DFT results

The (10-10) facet of Zr3Ir2RhAl3 in P-62m, No. 189 (film thickness 6.1 Å) was studied in r²SCAN, where its DOS within ~0.2 eV of EF equals 0.708 states/eV per atom.
Mg3Zn9Al2 in Immm was studied in PBEsol (remark: without LO-TO splitting), where its highest optical phonon frequency at Γ equals 284 cm^-1.